Calculated properties

Q: What does r²SCAN+rVV10 with HSE06 band edges give for the rhombohedral Ni3Se2(10-11)/rhombohedral InF3(11-20) interface (remark: this method failed a lab check: a barrier's change between two metals on one substrate)?
A: The electron barrier is 0.45 eV and the hole barrier is 5.99 eV.